HfO2(001) (monoclinic, clean surface), F atom (bonded to W, and to Hf of the surface; F-W 2.15 Å, F-surface Hf 2.13 Å) of intact adsorbed WF6, θ = 0.95 nm⁻² / PBEsol ΔSCF on r²SCAN+rVV10 geometries (remark: not checked against measurements; the surface is metastable, as it has a lower form; at best metastable, as a reacted form is lower; a bond of the surface opens) / F 1s core-level shift (CLS) from the line of F bound to W in gas-phase WF6: -2.17 eV